Computed values

Y3RhIr2In2Sn (No. 38) / r²SCAN / occupation n_4d per Y atom 2.0 / band center ε_4d − EF of occupied Y states -2.58 eV / occupation n_4d per Rh atom 8.5 / band center ε_4d − EF of occupied Rh states -2.35 eV / occupation n_5d per Ir atom 8.2 / band center ε_5d − EF of occupied Ir states -2.36 eV
Cs2Rb2V2O7 (No. 12) / r²SCAN / occupation n_5p per Cs atom 5.9 / barycentre of the filled part of the Cs 5p band referenced to the valence band edge Ev -6.29 eV / occupation n_4p per Rb atom 6.0 / barycentre of the filled part of the Rb 4p band referenced to the valence band edge Ev -9.00 eV / occupation n_3d per V atom 3.0 / barycentre of the filled part of the V 3d band referenced to the valence band edge Ev -2.48 eV
BaIn2Si3O10 (No. 11) / r²SCAN / occupation n_3p per Si atom 0.9 / barycentre of the filled part of the Si 3p band referenced to the valence band edge Ev -4.10 eV / occupation n_2p per O atom 5.1 / barycentre of the filled part of the O 2p band referenced to the valence band edge Ev -2.40 eV
BiNiPaO6 (P312) / r2SCAN+U / occupation n_6s per Bi atom 1.0 / barycentre of the filled part of the Bi 6s band referenced to the valence band edge Ev -8.81 eV / occupation n_6p per Bi atom 1.1 / barycentre of the filled part of the Bi 6p band referenced to the valence band edge Ev -4.41 eV / occupation n_3d per Ni atom 8.2 / barycentre of the filled part of the Ni 3d band referenced to the valence band edge Ev -2.34 eV
NaY(IO3)4 (No. 9) / r2SCAN+rVV10 / occupation n_4d per Y atom 1.1 / barycentre of the filled part of the Y 4d band referenced to the valence band edge Ev -3.39 eV / occupation n_5p per I atom 2.2 / barycentre of the filled part of the I 5p band referenced to the valence band edge Ev -5.08 eV / occupation n_2p per O atom 4.9 / barycentre of the filled part of the O 2p band referenced to the valence band edge Ev -2.32 eV
BiV2O6 (No. 2) / r2SCAN+U / occupation n_2p per O atom 4.9 / barycentre of the filled part of the O 2p band referenced to the valence band edge Ev -4.15 eV
HfTi4Se10 (P-3m1) / r2SCAN+rVV10 / occupation n_5d per Hf atom 2.8 / occupation n_3d per Ti atom 2.6 / band center ε_3d − EF of occupied Ti states -3.01 eV / occupation n_4p per Se atom 4.5 / band center ε_4p − EF of occupied Se states -2.99 eV
TiPdAl2 (No. 123) / r²SCAN / occupation n_3d per Ti atom 3.0 / band center ε_3d − EF of occupied Ti states -1.40 eV / occupation n_4d per Pd atom 9.4 / band center ε_4d − EF of occupied Pd states -4.17 eV / occupation n_3p per Al atom 2.3 / band center ε_3p − EF of occupied Al states -3.56 eV
Pd2RhSe6 (No. 12) / r2SCAN+rVV10 / occupation n_4d per Pd atom 8.7 / band center ε_4d − EF of occupied Pd states -3.96 eV / occupation n_4d per Rh atom 7.9 / band center ε_4d − EF of occupied Rh states -2.63 eV / occupation n_4p per Se atom 4.2 / band center ε_4p − EF of occupied Se states -3.29 eV
Ca5MnPb3 (No. 193) / r²SCAN / occupation n_3d per Mn atom 5.3 / band center ε_3d − EF of occupied Mn states -4.22 eV / occupation n_6s per Pb atom 1.8 / band center ε_6s − EF of occupied Pb states -8.41 eV / occupation n_6p per Pb atom 4.2 / band center ε_6p − EF of occupied Pb states -1.49 eV
SrAgMnCl6 (No. 163) / r2SCAN+U+rVV10 / occupation n_4d per Ag atom 9.7 / band center ε_4d − EF of occupied Ag states -2.59 eV / occupation n_3d per Mn atom 5.1 / band center ε_3d − EF of occupied Mn states -3.66 eV / occupation n_3p per Cl atom 5.6 / band center ε_3p − EF of occupied Cl states -2.47 eV
C12H7NO3 (No. 2) / r2SCAN+rVV10 / occupation n_2p per N atom 1.8 / barycentre of the filled part of the N 2p band referenced to the valence band edge Ev -7.89 eV
kuznetsovite (Hg3(AsO4)Cl) / r²SCAN / occupation n_5d per Hg atom 9.9 / barycentre of the filled part of the Hg 5d band referenced to the valence band edge Ev -5.29 eV / occupation n_4s per As atom 0.5 / barycentre of the filled part of the As 4s band referenced to the valence band edge Ev -8.77 eV / occupation n_4p per As atom 1.2 / barycentre of the filled part of the As 4p band referenced to the valence band edge Ev -4.77 eV
C18H8B2N4S4 (P-1) / r2SCAN+rVV10 / occupation n_2p per N atom 3.4 / barycentre of the filled part of the N 2p band referenced to the valence band edge Ev -3.92 eV / occupation n_3p per S atom 4.0 / barycentre of the filled part of the S 3p band referenced to the valence band edge Ev -2.97 eV
FeCoGa2 (No. 123) / r²SCAN / occupation n_4p per Ga atom 2.4 / band center ε_4p − EF of occupied Ga states -4.53 eV
Sc5HfPd6 (No. 71) / r²SCAN / occupation n_3d per Sc atom 1.7 / band center ε_3d − EF of occupied Sc states -2.46 eV / occupation n_5d per Hf atom 2.9 / band center ε_5d − EF of occupied Hf states -2.93 eV / occupation n_4d per Pd atom 9.3 / band center ε_4d − EF of occupied Pd states -3.80 eV
Y4As3Te (Pmmm) / r2SCAN+rVV10 / occupation n_4d per Y atom 2.0 / occupation n_4s per As atom 1.5 / band center ε_4s − EF of occupied As states -11.07 eV / occupation n_4p per As atom 4.0 / band center ε_4p − EF of occupied As states -2.99 eV / occupation n_5s per Te atom 1.6
Ba2Al (No. 139) / r2SCAN+rVV10 / occupation n_5p per Ba atom 6.0 / band center ε_5p − EF of occupied Ba states -14.30 eV / occupation n_3p per Al atom 2.9 / band center ε_3p − EF of occupied Al states -1.02 eV
C14H17NO3S (No. 4) / r2SCAN+rVV10 / occupation n_2p per C atom 2.9 / barycentre of the filled part of the C 2p band referenced to the valence band edge Ev -4.01 eV / occupation n_1s per H atom 0.7 / barycentre of the filled part of the H 1s band referenced to the valence band edge Ev -5.23 eV / occupation n_2p per O atom 4.9 / barycentre of the filled part of the O 2p band referenced to the valence band edge Ev -2.62 eV
MnIn2AlSe6 (No. 15) / r2SCAN+rVV10 / occupation n_4p per Se atom 4.6 / band center ε_4p − EF of occupied Se states -2.86 eV
Ti2NiIr9 (No. 123) / r²SCAN / occupation n_3d per Ti atom 2.8 / band center ε_3d − EF of occupied Ti states -2.74 eV / occupation n_3d per Ni atom 8.8 / band center ε_3d − EF of occupied Ni states -1.97 eV / occupation n_5d per Ir atom 7.9 / band center ε_5d − EF of occupied Ir states -3.47 eV
Gd2Sc2Ge2C (No. 139) / r²SCAN / occupation n_5d per Gd atom 1.9 / occupation n_4f per Gd atom 7.0 / band center ε_4f − EF of occupied Gd states -5.60 eV / occupation n_3d per Sc atom 1.7 / occupation n_4s per Ge atom 1.4 / band center ε_4s − EF of occupied Ge states -8.34 eV
Mg2Co3Sb (No. 166) / r²SCAN / occupation n_3d per Co atom 7.9 / band center ε_3d − EF of occupied Co states -2.56 eV / occupation n_5s per Sb atom 1.7 / band center ε_5s − EF of occupied Sb states -11.16 eV / occupation n_5p per Sb atom 4.1 / band center ε_5p − EF of occupied Sb states -5.02 eV
Zr2NiBi (P21/m) / r²SCAN / occupation n_6p per Bi atom 3.7 / band center ε_6p − EF of occupied Bi states -3.47 eV